First-principles data

PBEsol ΔSCF on r2SCAN+rVV10 geometries run on hydroxyl-covered (0001) face of alpha-Al2O3 bearing 15.3 bridged OH groups per square nanometre, C atom (bonded to 3 H and N; one of 6 alike) of intact adsorbed Ga(NMe2)3, surface coverage 0.73 nm⁻² (remark: its lab check passed, but had no case like this) finished: C 1s binding energy (referenced to the vacuum level of the adsorbate-free surface, calibrated to one measured line) = 289.76 eV
r2SCAN ΔSCF on r2SCAN+rVV10 geometries run on clean monoclinic HfO2(001) slab, C atom (bonded to O and Co, and to O of the surface; one of 2 alike) of intact adsorbed CoCp(CO)2, surface coverage 0.95 nm⁻² (remark: its lab check passed, but had no case like this; the surface is metastable, as it has a lower form; a bond of the surface opens; less sure, as electrons probably drifted into a level that the hole pulls down) finished: C 1s binding energy (referenced to the vacuum level of the adsorbate-free surface, calibrated to one measured line) = 292.68 eV
HSE06 ΔSCF on r2SCAN+rVV10 geometries run on dried a-SiO2 slab with a free OH coverage of 1.4 nm⁻² and strained Si exposed at the surface, C atom (bonded to 3 H and C; 3.8 Å above the adsorbate-free surface's top heavy atom; one of 2 alike) of intact adsorbed SiH2(NEt2)2, surface coverage 0.69 nm⁻² (remark: its lab check passed, but had no case like this; one small patch, and a learned potential made the glass; the surface is metastable, as it has a lower form; at best metastable, as a reacted form is lower) finished: C 1s binding energy (referenced to the vacuum level of the adsorbate-free surface, calibrated to one measured line) = 291.29 eV
RPBE ΔSCF on r2SCAN+rVV10 geometries run on adsorbate-free W(110), C atom (bonded to H and 2 C, and to 3 W of the surface) of intact adsorbed (benzene)(1,3-cyclohexadiene)ruthenium, surface coverage 0.88 nm⁻² (remark: its lab check passed, but had no case like this; partly dissociated, with a bond stretched by over 18%) finished: C 1s core-level binding energy (CLBE, Fermi-level reference, aligned to one measured peak) = 284.78 eV
r2SCAN ΔSCF on r2SCAN+rVV10 geometries run on fluorine-passivated Si(100)-2×1 surface with a single F on every dimer atom, C atom (in C4H10Al; bonded to 2 H, C and Al; one of 2 alike) of reacted AlEt3 (split into C4H10AlF (with F from the slab, on F) and C2H5 (on Si)), surface coverage 0.85 nm⁻² (remark: its lab check passed, but had no case like this; other products may be lower) finished: C 1s binding energy (referenced to the vacuum level of the adsorbate-free surface, calibrated to one measured line) = 288.93 eV